Computed values

- HgZn4STe4 [Imm2], (100) surface, 8.5 Å film: SOGGA valence band maximum below the vacuum level 5.31 eV
- Al2BPAs2 [P3m1], (11-20) surface plane, 7.5 Å slab: HISS+SOC valence band maximum below the vacuum level 5.87 eV
- Zn3S2Te [Imm2], (1 0 0) surface plane, 9.9 Å slab: MS1 valence band maximum below the vacuum level 5.82 eV
- cotunnite-type manganese difluoride [Pnma], (0 0 1) surface plane, 10.3 Å slab: vdW-DF2 (remark: not the ground state) valence band maximum below the vacuum level 5.86 eV